Simulation summary

| formula | symmetry | case | theory | result |
|---|---|---|---|---|
| Ge2Si2C | Cm, no. 8 | - | MACE-MPA-0 (machine-learned potential) | volume 16.7 Å³/atom |
| Nb2CuZn3 | P6_3/mmc, no. 194 | - | MACE-MPA-0 (machine-learned potential) | lowest optical phonon at the zone centre (negative if imaginary) 86.42 cm⁻¹ |
| HoAuPb | F-43m, no. 216 | (110) slab, 4.8 Å thick film | PET-OMat-S (machine-learned potential) | surface energy 0.89 J/m2 |
| ScNb2Si2 | P4/mbm | - | DFT (PBEsol) | bulk modulus 168 GPa |